Task: estimate the BEEF-vdW result for Co$_{2}$CrTe$_{4}$ (#111) (remark: not the ground state; doubtful).
Answer: bulk modulus 14 GPa

Task: estimate the DFT-PBEsol result for YIr (#194).
Answer: bulk modulus 118 GPa

Task: estimate the SevenNet-0 (machine-learned potential) result for GdY5Ag4Al2 (I4/mmm).
Answer: bulk modulus 63 GPa

Task: estimate the DFT-PBEsol result for LiVSe$_{3}$ (#8).
Answer: bulk modulus 21 GPa

Task: estimate the DFT-PBEsol result for HfNb$_{2}$Mo$_{3}$N$_{6}$ (#149).
Answer: bulk modulus 341 GPa

Task: estimate the DFT-HSE06 result for AuSnSb (#216).
Answer: bulk modulus 73 GPa

Task: estimate the DFT-PBEsol result for CaAgGaAl$_{2}$ (#107).
Answer: bulk modulus 72 GPa

Q: What does DFT-PBEsol give for MgCd$_{3}$SeTe$_{3}$ (#25)?
A: The bulk modulus is 42 GPa.

Task: estimate the SevenNet-l3i5 (machine-learned potential) result for lead metatantalate (#12).
Answer: bulk modulus 93 GPa

Task: estimate the PET-MAD-S 1.6 (machine-learned potential) result for CdZn$_{2}$Te$_{3}$ (#36).
Answer: bulk modulus 43 GPa

Task: estimate the DFT-PBEsol result for TaHfWMo (#216).
Answer: bulk modulus 217 GPa

Task: estimate the SevenNet-0 (machine-learned potential) result for TiIrRuSn (#119) (remark: doubtful: it relaxed to a cell whose proportions differ from the given one's by over 8%).
Answer: bulk modulus 203 GPa

Q: What does DFT-PBEsol give for Zr$_{3}$Ti$_{3}$AgIn (#146)?
A: The bulk modulus is 115 GPa.

Task: estimate the DFT-PBEsol result for Na$_{3}$Mg$_{2}$BiO$_{6}$ (#12).
Answer: bulk modulus 93 GPa

Q: What does DFT-PBEsol give for AlGaS$_{3}$ (#9)?
A: The bulk modulus is 34 GPa.

Task: estimate the PET-OMat-S (machine-learned potential) result for ErCoZn (Imma).
Answer: bulk modulus 101 GPa

Q: What does DFT-PBEsol give for MgCdZnSe$_{3}$ (#186)?
A: The bulk modulus is 53 GPa.

Task: estimate the MACE-MPA-0 (machine-learned potential) result for Rb$_{2}$AuBi (#63).
Answer: bulk modulus 15 GPa

Q: What does DFT-HSE06 give for Mg$_{2}$PbSe$_{4}$ (#121)?
A: The bulk modulus is 23 GPa.

Task: estimate the DFT-HSE06 result for TiTaWAl (#216).
Answer: bulk modulus 195 GPa

Task: estimate the PET-OMAD-S (machine-learned potential) result for NaAlSi (#129).
Answer: bulk modulus 38 GPa

Task: estimate the PET-OMat-S (machine-learned potential) result for HgBiAs (R3m) (remark: doubtful: it relaxed to a cell whose proportions differ from the given one's by over 8%).
Answer: bulk modulus 18 GPa

Task: estimate the DFT-HSE06 result for YInCu (#107).
Answer: bulk modulus 67 GPa

Q: What does SevenNet-l3i5 (machine-learned potential) give for La$_{3}$Zn$_{2}$Ge (#123)?
A: The bulk modulus is 50 GPa.